Simulation summary

monoclinic Ca3HfZr2N6 [C2/m, no. 12] | DFT-PBEsol | transverse elastic wave velocity in the polycrystal 4.716 km s⁻¹ | Debye characteristic temperature from elastic data 660.4 K
KLiO [Cmce], (001) surface, 9.6 Å film | r2SCAN+D3(BJ)-ATM | computed direct band gap 2.590 eV
TiRu2Si [Fm-3m], (110) surface, 6.3 Å film | HISS | DOS within ~0.2 eV of E_F 0.296 states/eV per atom
orthorhombic ScNiCu [Cmcm, no. 63] | PET-OMat-S (machine-learned potential) | atomic volume 14.8 Å3/atom
LaYSbO2 [I4mm] | DFT-PBEsol | incompressibility 73 GPa
rhombohedral Li8IrO6 [R-3, no. 148], point defect P_O, 16.7% P | TASK | DOS within ~0.4 eV of E_F 0.098 states/eV per atom | electron spin polarization in an energy window around E_F -14.76 % | total spin moment m_s of the cell 2 μB | maximum local spin moment 0.616 μB
NbRhNi [Amm2], (010) surface, 7.2 Å film | DFT-r2SCAN | workfunction 4.25 eV
monoclinic Au3Cd5 [C2/c, no. 15] | DFT-r2SCAN | a 12.03 Å | lattice constant b 10.77 Å | lattice constant c 5.467 Å
CaF2-type cobalt disilicide, point defect Ir_Si, 1 in 32 | DFT-HSE06 (remark: doubtful) | substitutional energy 1.13 eV
hexagonal SrAl2As2 [P6_3/mmc, no. 194] | DFT-r2SCAN | a 4.036 Å | lattice constant c 17.56 Å | ρ 3.906 g/cm³ | average nearest-neighbor distance ⟨d_NN⟩ 2.658 Å | shortest interatomic contact 2.539 Å
monoclinic Pd6SnBi2 [Cm, no. 8], point defect As_Sn, 1 in 4 | BEEF-vdW (remark: doubtful: it includes the strain energy of another functional's geometry) | substitutional energy 1.13 eV
tetragonal Pt2AgZn2 [P4/mbm, no. 127] | SCAN+rVV10 | DOS within ~0.2 eV of E_F 0.245 states/eV per atom
tetragonal Fe4Co3Ni9 [P-4m2, no. 115], point defect Pd_Ni (site 3 of 5), 5.56% Pd | DFT-r2SCAN | DOS within ~0.4 eV of E_F 0.568 states/eV per atom | electron spin polarization in an energy window around E_F -54.90 % | total spin moment m_s of the cell 46.58 μB | maximum local spin moment 3.226 μB
La3Au2As4, (010) film, about 8 Å thick (on the ordered crystal's own axes), with Bi for the outermost As | DFT-PBEsol | average nearest-neighbor distance ⟨d_NN⟩ 2.714 Å | thickness between the outermost atoms 7.588 Å | nearest-neighbour distance from a substitution site to the rest of the slab 2.808 Å
tetragonal CaPdCuGa2 [I-4m2, no. 119] | DFT-PBEsol | atomic volume 18.2 Å3/atom
orthorhombic Zr3Ga5 [Cmcm, no. 63], point defect Al_Ga (site 1 of 3), 1 in 20 | r2SCAN+SOC | DOS within ~0.4 eV of E_F 0.348 states/eV per atom
orthorhombic TiV2Mn [Immm, no. 71], (100) slab, 8.8 Å film | WC (remark: doubtful: it includes the strain energy of another functional's geometry) | surface energy 2.89 J m⁻²
tetragonal YNi2Zn4 [P4_2/mnm, no. 136], (001) slab, 4.0 Å film | DFT-PBEsol | workfunction 4.24 eV
tetragonal CrPd14Te [P4/mmm, no. 123], point defect V_Pd[0] (site 1 of 5), 32-atom cell | DFT-r2SCAN | average outward displacement of the defect's nearest neighbors -0.051 Å | maximum host-atom displacement Δr_max 0.077 Å
scheelite strontium tungstate, point defect Se_W, 1 in 4 | DFT-r2SCAN | a 5.402 Å | lattice constant c 12.00 Å | average distance from the dopant site to its 4 nearest neighbors 1.661 Å | relative change in mean atomic volume -1.042 %
rhombohedral Nb2V3Fe [R-3m, no. 166], point defect Mn_Fe, 1 in 4 | DFT-r2SCAN | a 5.033 Å | lattice constant c 11.90 Å | average distance from the dopant site to its 6 nearest neighbors 2.454 Å | relative change in mean atomic volume 0.204 %
L12 TiCo3 [Pm-3m] | DFT (LDA) | DOS within ~0.4 eV of E_F 1.469 states/eV per atom | maximum local spin moment 0.000 μB
tetragonal Sr2Zn3Al4Si [P-4m2, no. 115], point defect V_Al[0] (site 1 of 3), 30-atom cell, from the pure elements | r2SCAN+D3(BJ)-ATM | formation energy 1.87 eV
orthorhombic Sr2MgAu4In3 [C222, no. 21], point defect Cd_Au (site 1 of 3), 1 in 12 | r2SCAN+SOC (remark: doubtful: it includes the strain energy of another functional's geometry) | substitutional energy 0.47 eV